Computed values

B1 MgO, S_O, charge +3, spin 1/2, about C1 symmetry, nucleus: Mg with 5 O at 1.91 to 2.17 Å and 1 S at 2.35 Å, 2.35 Å from the atom with the most spin | HSE (remark: this charge is never the stable one; the isotropic part lacks core polarization) | isotropic ²⁵Mg hyperfine coupling a: 2.92 MHz | axial ²⁵Mg hyperfine coupling b (A∥ = a + 2b): -0.49 MHz